Calculated properties

| crystal | method | remark | result |
|---|---|---|---|
| HfS3(001) [P21/m] grown on InSe(0001) [P63/mmc] | r2SCAN+rVV10 | - | work of separation 0.288 J/m²; shortest distance across 3.63 Å; interface dipole -0.0655 eV |
| Al2O3(11-23) [R-3c] grown on ZrO2(001) [P42/nmc] | r2SCAN+rVV10 | - | work of separation 2.15 J/m²; shortest distance across 1.73 Å; interface dipole -0.805 eV |
| WC(11-20) [P-6m2] grown on Mo2C(010) [Pbcn] | r2SCAN+rVV10 | - | work of separation 5.51 J/m²; shortest distance across 2.02 Å; contact potential 0.441 eV |
| F-43m InP(100) on P4/nmm ThOTe(001) | r2SCAN+rVV10 | - | work of separation 0.549 J/m²; shortest distance across 3.08 Å; interface dipole 0.101 eV |
| Al(100) [Fm-3m] grown on CaZrO3(010) [Pnma] | r2SCAN+rVV10 | this method failed a lab check: work of separation | work of separation 1.38 J/m² |
| C(0001) [P63/mmc] grown on DyH2(111) [Fm-3m] | r2SCAN+rVV10 | - | work of separation 0.443 J/m²; shortest distance across 2.82 Å; contact potential 1.26 eV |
| AlGaN2(100) [Pmc21] [wurtzite (11-20)] grown on Pr2O3(01-11) [P-3m1] | r2SCAN+rVV10 | - | work of separation 2.27 J/m²; shortest distance across 1.82 Å; interface dipole 1.43 eV |
| TaO2(100) [P42/mnm] grown on MgI2(0001) [P-3m1], coincidence cell 2 | r2SCAN+rVV10 | this method failed a lab check: work of separation | work of separation 0.231 J/m² |